Simulation summary

| compound | space group | theory | remark | adsorption energy of H less that of CO by RPBE [eV] |
|---|---|---|---|---|
| Pt5Se8 | F-43m | RPBE | +1.15 eV on another face | 0.48 |
| ThNi$_{2}$Zn$_{9}$ | I4$_{1}$/amd, No. 141 | RPBE | - | 0.88 |